Computed values

Crystal, Symmetry, System, Method, Remark, Result
Ta3Cd, C2/m, "(001) surface, slab: large", RPBE, -, adsorption energy of atomic oxygen at the GGA-RPBE level 1.39 eV
CaCr2O4, Pnma, (100) surface, RPBE, -, adsorption energy of atomic oxygen at the GGA-RPBE level 0.56 eV; RPBE-calculated adsorption energy E_ads for CO -0.56 eV; DFT-RPBE adsorption energy of atomic oxygen minus that of CO 1.12 eV
Hf2Cd2N(0001) slab, No. 164, slab: large, RPBE, -, adsorption energy of atomic oxygen at the GGA-RPBE level 1.06 eV
LuCoSi(101) slab, No. 62, -, RPBE, -, adsorption energy of atomic oxygen at the GGA-RPBE level -1.81 eV; RPBE-calculated adsorption energy E_ads for NH2 -0.96 eV; DFT-RPBE adsorption energy of atomic oxygen minus that of NH2 -0.85 eV
ZrPt3, P63/mmc, (0001) surface, RPBE, -, adsorption energy of atomic oxygen at the GGA-RPBE level 0.40 eV; RPBE-calculated adsorption energy E_ads for CO -1.18 eV; DFT-RPBE adsorption energy of atomic oxygen minus that of CO 1.58 eV
Pd3Hg(10-10) slab, No. 194, -, RPBE, -, adsorption energy of atomic oxygen at the GGA-RPBE level 1.72 eV; RPBE-calculated adsorption energy E_ads for OH 1.01 eV; DFT-RPBE adsorption energy of atomic oxygen minus that of OH 0.71 eV
MgCr2Pt9, Cmmm, (021) surface, RPBE, -, adsorption energy of atomic oxygen at the GGA-RPBE level 0.36 eV; RPBE-calculated adsorption energy E_ads for CO -1.50 eV; DFT-RPBE adsorption energy of atomic oxygen minus that of CO 1.86 eV
NaSc6N2(0001) slab, No. 164, -, RPBE, -, adsorption energy of atomic oxygen at the GGA-RPBE level -3.32 eV
Pd6Au3In(0001) slab, No. 166, -, RPBE, -, adsorption energy of atomic oxygen at the GGA-RPBE level 1.54 eV; RPBE-calculated adsorption energy E_ads for OH 0.97 eV; DFT-RPBE adsorption energy of atomic oxygen minus that of OH 0.57 eV
Y2PdGa(10-1) slab, No. 11, -, RPBE, -, adsorption energy of atomic oxygen at the GGA-RPBE level -2.14 eV
Pd5AlSi, P4/mmm, (001) surface, RPBE, -, adsorption energy of atomic oxygen at the GGA-RPBE level 0.22 eV; RPBE-calculated adsorption energy E_ads for CO -1.09 eV; DFT-RPBE adsorption energy of atomic oxygen minus that of CO 1.31 eV
Pd3Cu, P-3m1, "(0001) surface, slab: large", RPBE, -, adsorption energy of atomic oxygen at the GGA-RPBE level 1.47 eV; RPBE-calculated adsorption energy E_ads for OH 0.86 eV; DFT-RPBE adsorption energy of atomic oxygen minus that of OH 0.60 eV
MgPt3In5Te, No. 42, -, RPBE, −0.47 eV on another face, adsorption energy of atomic oxygen at the GGA-RPBE level -0.21 eV
TlNiO3, Pnma, "(121) surface, slab: large", RPBE, -, adsorption energy of atomic oxygen at the GGA-RPBE level 2.93 eV
Sr2Hg5In(001) slab, No. 59, -, RPBE, relaxed again to a volume 11% larger than its try's, adsorption energy of atomic oxygen at the GGA-RPBE level -0.24 eV; RPBE-calculated adsorption energy E_ads for CO -0.29 eV; DFT-RPBE adsorption energy of atomic oxygen minus that of CO 0.05 eV
Mn23B6, Fm-3m, (111) surface, RPBE, -, adsorption energy of atomic oxygen at the GGA-RPBE level -1.46 eV; adsorption energy of atomic carbon at the GGA-RPBE level 0.96 eV; difference in energy of adsorption (C minus O) at the GGA-RPBE level 2.42 eV
Nb2Ga2GeSi(001) slab, No. 6, -, RPBE, -, adsorption energy of atomic oxygen at the GGA-RPBE level -0.03 eV
Rh3In5Te2(111) slab, No. 217, -, RPBE, relaxed again to a volume 8% larger than its try's, adsorption energy of atomic oxygen at the GGA-RPBE level 0.62 eV; RPBE-calculated adsorption energy E_ads for CO -1.64 eV; DFT-RPBE adsorption energy of atomic oxygen minus that of CO 2.26 eV
Pd5PbBi(001) slab, No. 8, -, RPBE, relaxed again to a volume 12% larger than its try's, adsorption energy of atomic oxygen at the GGA-RPBE level 2.08 eV; RPBE-calculated adsorption energy E_ads for OH 0.70 eV; DFT-RPBE adsorption energy of atomic oxygen minus that of OH 1.38 eV
Pd3Te(110) slab, No. 82, -, RPBE, -, adsorption energy of atomic oxygen at the GGA-RPBE level 2.12 eV; RPBE-calculated adsorption energy E_ads for OOH 4.30 eV; DFT-RPBE adsorption energy of atomic oxygen minus that of OOH -2.17 eV
Nb7Co6Au8Sn7, Amm2, (001) surface, RPBE, -, adsorption energy of atomic oxygen at the GGA-RPBE level 2.22 eV; RPBE-calculated adsorption energy E_ads for OOH 4.46 eV; DFT-RPBE adsorption energy of atomic oxygen minus that of OOH -2.24 eV
pyrochlore Tl2Rh2O7(111) slab, -, -, RPBE, -, adsorption energy of atomic oxygen at the GGA-RPBE level 2.55 eV; adsorption energy of atomic chlorine at the GGA-RPBE level 0.10 eV; difference in energy of adsorption (O minus Cl) at the GGA-RPBE level 2.45 eV
NbCoSi, No. 62, slab: large, RPBE, −1.99 eV on another face, adsorption energy of atomic oxygen at the GGA-RPBE level -1.11 eV
CsTa14Si14N35, P-6, (0001) surface, RPBE, -, adsorption energy of atomic oxygen at the GGA-RPBE level 1.50 eV
Ni7Pd3, C2/m, (11-2) surface, RPBE, -, adsorption energy of atomic oxygen at the GGA-RPBE level 0.23 eV; RPBE-calculated adsorption energy E_ads for CO -1.55 eV; DFT-RPBE adsorption energy of atomic oxygen minus that of CO 1.78 eV
V3Ni10Ga(001) slab, No. 12, -, RPBE, -, adsorption energy of atomic oxygen at the GGA-RPBE level 0.65 eV; RPBE-calculated adsorption energy E_ads for CO -1.21 eV; DFT-RPBE adsorption energy of atomic oxygen minus that of CO 1.86 eV
Pd5AgAu3In, C2/m, (001) surface, RPBE, -, adsorption energy of atomic oxygen at the GGA-RPBE level 1.63 eV; RPBE-calculated adsorption energy E_ads for OH 0.97 eV; DFT-RPBE adsorption energy of atomic oxygen minus that of OH 0.66 eV
YPd4AgHg, Cmmm, (010) surface, RPBE, -, adsorption energy of atomic oxygen at the GGA-RPBE level 2.37 eV
Er2Pt9Ga3, C2/c, (001) surface, RPBE, -, adsorption energy of atomic oxygen at the GGA-RPBE level -0.39 eV; RPBE-calculated adsorption energy E_ads for CO -1.75 eV; DFT-RPBE adsorption energy of atomic oxygen minus that of CO 1.36 eV
Fe4Pt5(301) slab, No. 139, -, RPBE, -, adsorption energy of atomic oxygen at the GGA-RPBE level 0.30 eV; RPBE-calculated adsorption energy E_ads for CO -1.23 eV; DFT-RPBE adsorption energy of atomic oxygen minus that of CO 1.52 eV
CsRh3O6(001) slab, No. 63, slab: large, RPBE, -, adsorption energy of atomic oxygen at the GGA-RPBE level 3.26 eV; RPBE-calculated adsorption energy E_ads for OOH 3.95 eV; DFT-RPBE adsorption energy of atomic oxygen minus that of OOH -0.69 eV
Mg2Cu3Ga(10-11) slab, No. 166, -, RPBE, -, adsorption energy of atomic oxygen at the GGA-RPBE level -0.63 eV; RPBE-calculated adsorption energy E_ads for CO -0.79 eV; DFT-RPBE adsorption energy of atomic oxygen minus that of CO 0.17 eV